Compound; Symmetry; System; Functional; Remark; Result
CH3N(CH2)CH2CH2N(CH3)CH3(a) → CH3N(CH)CH2CH2N(CH3)CH3(a) + H(a) on NiAl(110)-Al/Ni; -; -; harmonic transition-state theory on rev-vdW-DF2; this method missed its lab check on barriers; "log10 of the forward rate constant in s⁻¹ (200 °C) 7.1; log10 of the forward rate constant in s⁻¹ (300 °C) 8.1; log10 of the forward rate constant in s⁻¹ (400 °C) 8.8; log10 of the backward rate constant in s⁻¹ (300 °C, per site at unit coverages) 8.4"
gas-phase dissociative electron attachment e⁻ + AsH2(OiPr) → AsH(OiPr)⁻ + H; -; -; CCSD(T)//ωB97X-D3(BJ); not checked against measurements; thermochemical threshold energy at 0 K 1.87 eV
titanium(IV) carbide; No. 225; B_{i} migration; RPBE + harmonic transition-state theory on rescaled r²SCAN geometries and vibrations; "not checked against measurements; most of the impurity would be trapped at vacancies, so a measured diffusivity would be lower"; "log10 of the diffusivity in m²/s (100 °C) -24.1; log10 of the diffusivity in m²/s (400 °C) -16.1; log10 of the diffusivity in m²/s (800 °C) -12.5; activation energy of diffusion (Arrhenius slope at 400 °C) 1.31 eV; log10 of the diffusion prefactor D0 in m²/s (400 °C) -6.3"
formation of [Ni(OH)(H2O)5]⁺ by H⁺-coupled single-electron reduction of [Ni(OH)2(H2O)4]⁺ in water; -; -; PBE0-D3(BJ)/SMD//B3LYP-D4 with 12 explicit outer waters; the method's mean absolute error on like measurements is 0.19 V; standard reduction potential vs SHE 2.43 V
an isolated pair of neutral Ar and Rh atoms; -; lowest electronic state found, classical scattering by the repulsive part of the potential, by centre-of-mass energy; scalar-relativistic Hartree-Fock; not checked against measurements; "momentum-transfer cross section (at 100 eV) 3.95 Å²; momentum-transfer cross section (at 300 eV) 2.40 Å²; momentum-transfer cross section (at 1000 eV) 1.29 Å²; momentum-transfer cross section (at 3000 eV) 0.630 Å²"
Hf_In-H complex near the amorphous Al2O3/bixbyite In2O3(001) interface; -; 3.7 Å from interface 1, on the bixbyite In2O3 side; hybrid DFT (HSE06); "one site in one model; not checked against measurements"; "binding energy (positive if bound) relative to interstitial H 7.3 Å into the bixbyite In2O3 (Fermi level at the VBM of bixbyite In2O3) -0.51 eV; binding energy (positive if bound) relative to interstitial H 7.3 Å into the bixbyite In2O3 (Fermi level at mid-gap of bixbyite In2O3) -0.51 eV; binding energy (positive if bound) relative to interstitial H 7.3 Å into the bixbyite In2O3 (Fermi level at the CBM of bixbyite In2O3) -0.51 eV"
Si(111) with every top Si atom bearing a single H; -; etch step I(g) → I (on the site's own Ge), with the surface's Ge-I parted (the first reaction of I• near the Ge-Si back bond of (*Si)GeI3), in-plane supercell area: 1.15 nm2; r²SCAN+rVV10; without the halogen atom's spin-orbit coupling; "zero-point correction to the transition-state energy (relative to the separated reactants) -0.01 eV; zero-point correction to the adsorption energy before reaction 0.01 eV; zero-point correction to the reaction energy (from the separated reactants to the product) 0.01 eV"
a-InGaZnO (In:Ga:Zn = 2:1:2); -; "O atom (bonded to 1 In, 1 Ga and 1 Zn; 3.59 Å from the defect) at interstitial H (charge +1; as a hydroxyl; nearest metals In at 2.5 Å, In at 2.7 Å, In at 2.8 Å, Zn at 2.8 Å and In at 2.9 Å)"; DFT (r2SCAN); "not checked against measurements; a learned potential made the glass; includes a lasting rearrangement of the glass; without the cell's charged background, about 0.2 eV higher per unit of positive charge; with the core hole its sign may differ"; "initial-state O 1s binding-energy shift (relative to its element's mean in the defect-free film) -0.28 eV; initial-state O 1s binding-energy shift (relative to the same atom without the defect) 0.01 eV"
aqueous equilibrium [CrO3F]⁻ + HF ⇌ [CrO2F2(OH)]⁻; -; -; DLPNO-CCSD(T)/CBS//B3LYP-D4 plus ωB97M-V/SMD solvation with no outer waters; "not checked against measurements, and ωB97M-V/SMD's mean absolute error on binding constants is 8.1 log units; a large T1 diagnostic"; log10 of the equilibrium constant at 25 °C -13.3
bixbyite indium sesquioxide; No. 206; arsenic interstitial defect, μ_i = μ_i(pure element) for every species; rev-vdW-DF2 with HSE06 band edges; "a lower state may be missing; an unsure finite-size correction; not checked against measurements"; "formation energy with Fermi level in mid gap 0.55 eV; most stable charge with Fermi level in mid gap 3 e"
adsorbed Sc(C2H5)Cl2 on Al/Sc-terminated Al3Sc(111); -; -; optB88-vdW//rev-vdW-DF2; the same calculation in rev-vdW-DF2 missed its lab check; formation energy (against Sc(s), CH4(g), HCl(g) and H2(g)) -4.28 eV
oxygen interstitial close to the amorphous Al2O3/amorphous InGaZn4O7 interface; -; 0.3 Å into the amorphous Al2O3 from interface 2, bonded to 1 Al + 1 O at charge 0, bonded to 2 Al + 1 Ga at charge -2, Fermi level at the VBM of amorphous InGaZn4O7, against O2 molecules; hybrid DFT (HSE06); "one site in one model; not converged with the cell's size; not checked against measurements"; "formation energy (charge -1) 2.53 eV; formation energy (charge -2) 3.98 eV"